Calculated properties

When substitutional Cr (CrSi) in c-Si (neutral, 2 unpaired electrons, 1e20 defects/cm³) is calculated with r²SCAN + T-matrix and Boltzmann transport (remark: this method missed its lab check; leaves out scattering by the defect's spin or reorientation), the κ_lat at 300 K with the defects modeled as pure mass disorder is 131 W m⁻¹ K⁻¹ and the phonon thermal conductivity at 300 K with defect-induced force-constant changes but no mass difference is 94.1 W m⁻¹ K⁻¹. We ran r²SCAN on r²SCAN+rVV10 geometries on intact adsorbed OH on adsorbate-free Ir (111) facet (coverage 0.98 per nm²) and found that its work function of the adsorbate-covered surface is 5.37 eV. We ran r²SCAN+rVV10//rev-vdW-DF2 on MoCl4 adsorbed on Cl-precovered Mo(110) with 5.3 Cl atoms per nm² (1.12 nm² cell) (remark: the same calculation in rev-vdW-DF2 missed its lab check on clean surfaces; the layer rearranges into a higher form than its reference, and a lower one may exist; it may split as it lands) and found that its E_ads (negative if bound) is -4.49 eV. We ran RPBE//r²SCAN+rVV10 on a neutral Al atom on Ga's site in clean GaN(11-20) (1.14 nm² cell) (remark: r2SCAN+rVV10 missed its lab check) and found that its segregation energy from the fifth atomic layer to the top atomic layer (negative if favourable) is 0.39 eV, its segregation energy from the fifth atomic layer to the second atomic layer (negative if favourable) is -0.01 eV, its energy change on moving the solute from the fifth to the third atomic layer (negative if favourable) is 0.02 eV and its segregation energy from the fifth atomic layer to the fourth atomic layer (negative if favourable) is -0.01 eV. We ran LDA on r²SCAN+rVV10 geometries on a SrVO3/t-BaTiO3 (P4mm)/SrVO3 (001) junction with SrO-terminated electrodes at zero bias (short circuit) (17 cation planes thick, ending in TiO2, cubic perovskite SrVO3 strained to fit the film, abrupt single-domain model) (remark: the same calculation in HSE06 missed its lab check; sensitive to spin; carriers spilled into the film in r2SCAN+rVV10, so barriers and fields reflect a pinned band edge, not the interface) and found that its electron barrier height for polarization directed away from the interface is 0.26 eV, its Φn (P pointing toward the interface) is -0.26 eV, its p-type SBH (polarization away from the interface) is 1.50 eV and its Φp (P pointing toward the interface) is 2.02 eV. We ran r²SCAN-D4//ωB97X-D3(BJ) on the gas-phase dissociative electron attachment e⁻ + Zn(SiMe3) → Zn + SiMe3⁻ (remark: not checked against measurements) and found that its thermochemical threshold at 0 K is -0.03 eV. We ran r²SCAN+rVV10//rev-vdW-DF2 on SiH2Br2 adsorbed on the W (110) facet (remark: the same calculation in rev-vdW-DF2 missed its lab check; some starts fell apart, so it may be short-lived) and found that its E_ads (negative if bound) is -3.31 eV and its formation energy taking HBr(g), SiH4(g) and H2(g) as reference states is -4.91 eV. We ran transition-state theory on HSE06-D3(BJ)//r²SCAN+rVV10 on HfCl4 adsorbed on a full inhibitor layer of (dimethylamino)trimethylsilane (bound by SiMe3(NMe2) + H* → SiC3H9* + C2H7N; 2.0 per nm²), less one molecule per cell, on β-Si3N4(0001) surface with OH and NH densities of 6.0 and 6.0 nm⁻², respectively (1.50 nm² cell) (remark: not checked against measurements; the slab has a lower form; with estimated vibrations) and found that its Arrhenius E_des for intact molecular desorption at 250 °C is 1.98 eV, its decadic logarithm of the molecular desorption rate constant in s⁻¹ at 150 °C is -5.6, its decadic logarithm of the molecular desorption rate constant in s⁻¹ at 250 °C is -1.0 and its decadic logarithm of the molecular desorption rate constant in s⁻¹ at 350 °C is 2.0. When an O atom (bonded to 1 In, 1 Ga and 1 Zn; 3.48 Å from the defect) at an O vacancy (charge +2; the missing O was bonded to 2 In and 2 Zn; nearest metals In at 2.0 Å, Zn at 2.4 Å, In at 2.5 Å, Zn at 3.2 Å and Zn at 3.3 Å) in amorphous In-Ga-Zn-O (In:Ga:Zn = 1:1:2) is calculated with LAK on r²SCAN geometries (remark: such values missed their lab check; a learned potential made the glass; includes a lasting rearrangement of the glass), the nuclear quadrupole coupling constant C_Q of ¹⁷O is 4.10 MHz. We ran r²SCAN-D4//PBE0-D3(BJ) on the gas-phase reaction Ge2H6 → GeH3 + GeH3 and found that its bond dissociation enthalpy at 298 K is 275.7 kJ/mol. When anatase TiO2 with 4 Sc for Ti and 4 Sb for Ti in 8 formula units (lowest arrangement found, stress-free, space group I-4m2, the ideal anatase cell's axes a ≤ b) is calculated with r²SCAN+rVV10 (remark: not checked against measurements), the a-axis lattice constant is 3.916 Å, the b is 3.916 Å, the unit-cell dimension c is 10.355 Å and the cell volume per formula unit is 39.71 Å³. We ran r²SCAN+rVV10 on one CO2 molecule in a-SiBCN (8 at.% H, Si28B24N54C8H10 supercell) (remark: not checked against measurements; the glass is a bond-switching model; for the intact gas, which may also react with the glass; may be too low, as a cell with no path isn't counted; in some cells the gas reacts beyond the saddle) and found that its permeation energy barrier ΔE_perm (top of the easiest pathway through the glass, with the free gas as zero), median value for 3 cells is 0.73 eV, its E_top − E_gas for permeation, ZPE included (highest point of the easiest path through the glass above the free-gas level, 3-cell median) is 0.76 eV, its overall diffusion barrier along the optimal minimum-energy path (MEP) through the glass, referenced to the lowest-energy site (3-cell median) is 1.29 eV and its diffusion barrier including zero-point energy, from the lowest-energy site to the top of the easiest path through the glass (median over 3 cells) is 1.29 eV. We ran HSE06-D3(BJ)//r²SCAN+rVV10 on the reaction O-H* + SiH2I2 → O-SiH2I* + HI on methylated amorphous SiO2 (a model of SiOCH), with 2.8 Si-CH3 and 1.4 OH per nm² (1.45 nm² cell) (remark: r2SCAN+rVV10 missed its lab check on barriers; one patch of a glass that a learned potential made; the slab may have a lower form) and found that its ΔE‡ (from the adsorbed state) is 0.94 eV and its transition-state level, with the zero of energy at the separated reactants is 0.09 eV. We ran GGA-PBEsol on B at the Ir/TiN coincidence phase boundary with (111) planes facing each other and Ti-terminated TiN (one solute atom per 1.02 nm², matched at 16:13 surface cells, rotated by 13.9°, TiN strained by 0.8% and 0.8%) (remark: not checked against measurements; an idealized interface, with no sites tried inside the TiN) and found that its minimum segregation energy over all sites, relative to an interstitial site in bulk Ir (negative if bound) is -0.94 eV. We ran ωB97M-V//ωB97X-D3(BJ) on the gas-phase dissociation GaCl(NMe2)⁺ → Ga(NMe2)⁺ + Cl (remark: not checked against measurements) and found that its reaction energy for dissociation at 0 K is 2.58 eV. When the gas-phase dissociative electron attachment e⁻ + SnH3(NMe2) → SnH3⁻ + NMe2 is calculated with B2GP-PLYP-D3(BJ)//ωB97X-D3(BJ) (remark: not checked against measurements), the thermochemical threshold at 0 K is 0.77 eV. When MoCl5 adsorbed on a full inhibitor layer of aniline (bound by aniline → C6H6N* + ½ H2; 3.4 per nm²) on bare WC(0001), ending in W (0.88 nm² cell) is calculated with rev-vdW-DF2//r²SCAN+rVV10 (remark: not checked against measurements; the adsorbed precursor is ionized, so this holds only at about one per cell), the molecular E_ads, negative for exothermic adsorption is -2.03 eV. When a shorted ferroelectric capacitor whose RuO2(110) electrodes meet the P4mm BaTiO3(001) film with their O planes (11 cation planes thick, ending in TiO2, rutile RuO2 strained to fit the film, abrupt single-domain model) is calculated with r²SCAN+rVV10 (remark: this method missed its lab check; sensitive to spin; includes any change in the interface's bonding), the electron barrier change ΔΦn upon polarization switching (away from the electrode minus toward it) is 0.00 eV, the change in electron Schottky barrier height on polarization reversal, scaled to a thick film (P away from minus toward the electrode) is 0.00 eV and the effective electrode screening length (λ_eff) is 0.000 Å. We ran r²SCAN-D4//ωB97X-D3(BJ) on the gas-phase dissociative electron attachment e⁻ + ZrF(NMe2)2 → Zr(NMe2)2⁻ + F (remark: not checked against measurements) and found that its thermochemical threshold at 0 K is 6.64 eV. We ran ωB97M-V//ωB97X-D3(BJ) on the loss of I⁻ from NiI2 on gas-phase electron attachment to leave neutral NiI (remark: not checked against measurements) and found that its thermochemical threshold at 0 K is -0.70 eV. When *SiBrI3 → *SiBrI2 + *I on NbSi2(10-12) (Si-terminated) is calculated with optB88-vdW//rev-vdW-DF2 (remark: not checked against measurements), the reaction energy E_rxn, non-interacting separate adsorbates is -1.57 eV. When Al at the Co position (AlCo) in fluorite-type CoSi2 in Fm-3m, #225 is calculated with GGA-PBEsol (remark: not checked against measurements), the isotropic elastic dipole (positive for lattice expansion) is 12.9 eV. When the gas-phase ligand exchange Pt(acac)2 + Zn(C2H5)2 → Pt(C2H5)(acac) + Zn(C2H5)(acac) (acac: acetylacetonate) is calculated with ωB97X-D3(BJ), the length of the reacting Pt–O bond in the first reactant is 1.99 Å, the BO_Mayer(Pt–O) of the reacting bond in reactant 1 is 1.21, the Pt partial charge in the first reactant (Hirshfeld scheme) is 0.34 e, the Zn–C bond length (reacting bond, second reactant) is 1.96 Å, the Mayer's bond order for the reacting zinc-carbon bond in the second-listed reactant is 0.97 and the Hirshfeld charge of the zinc atom in the second reactant is 0.48 e. When the reaction between AlH(CH3)2 and Co(tmeda)Cl2 giving AlH(CH3)2Cl and Co(tmeda)Cl on the Al/Co-terminated (110) facet of CoAl (all species adsorbed) (tmeda: tetramethylethylenediamine) is calculated with rev-vdW-DF2 (remark: this method missed its lab check; only an estimate, as no saddle converged; further bonds break past the saddle), the E_act vs. separately adsorbed reactants is 0.23 eV. When *CH3C(CH)N → *CH3C(C)N + *H on the Al/Ni-terminated NiAl(110) facet is calculated with r²SCAN+rVV10//rev-vdW-DF2 (remark: the same calculation in rev-vdW-DF2 missed its lab check), the activation energy (Ea) relative to the adsorbed reactant state is 1.00 eV. When gaseous Ta(OH)4⁻ (singlet, anion of: tetrahydroxotantalum) is calculated with ωB97X-D3(BJ), the q_Hirshfeld(Ta) is 0.17 e and the Hirshfeld charge on each OH ligand is -0.29 e. We ran B2GP-PLYP-D3(BJ)//ωB97X-D3(BJ) on the gas-phase dissociative ionization e⁻ + SnMeCl → SnMe⁺ + Cl + 2 e⁻ (remark: not checked against measurements) and found that its thermochemical threshold at 0 K is 10.70 eV. We ran CCSD(T)//ωB97X-D3(BJ) on the gas-phase dissociation BCl3(NCMe) → BCl3 + MeCN (NCMe: acetonitrile) (remark: not checked against measurements) and found that its bond dissociation energy D_0 is 0.31 eV. When Mo(CO)6 adsorbed on the silicon-terminated (112) face of tetragonal MoSi2 already carrying 15.7 silicon adatoms per square nanometer (1.65 nm² cell) is calculated with RPBE//rev-vdW-DF2 (remark: the same calculation in rev-vdW-DF2 missed its lab check on clean surfaces; the surface itself rearranges; the layer rearranges into a lower form than its reference; the search may have missed a lower arrangement of the layer; the layer is metastable), the E_ads (negative if bound) is -0.46 eV. We ran RPBE + defect scattering theory on W at the Al position (WAl) in intermetallic RuAl in Pm-3m, #221 (remark: not checked against measurements) and found that its Δρ0/c in the dilute limit is 4.44 μΩ cm per at.%. We ran RPBE//rev-vdW-DF2 on RuF5* → RuF4* + F* on Ru/Si-terminated RuSi(110) with the CsCl structure (remark: this method puts whole depositions too far uphill) and found that its reaction energy E_rxn, non-interacting separate adsorbates is -0.36 eV. We ran GGA-PBEsol on the P–vacancy complex (PSi–VSi) in C54 TiSi2 (in the lowest form on its migration path) (remark: a rival form or path lies close; not checked against measurements) and found that its relaxation volume is -3.3 Å³.